DFT results

formula  functional  remark  segregation energy from its most stable site in bulk Nb (negative if bound) [eV]
H diffusion along the bcc Nb Σ5[001](210) STGB  GGA-PBEsol  the same calculation in r2SCAN missed its lab check  -0.10